1. NbVO4 (P2/c): r2SCAN+U electron DOS effective mass 6.2 m_e, effective density of states for electrons at T = 300 K 3.9e+20 per cm³, gap to the next-higher conduction band in the same spin channel 0.00 eV, hole effective mass 6.6 m_e, effective hole mass for density of states calculations 7.6 m_e, effective density of states in the valence band at 300 K 5.3e+20 per cm³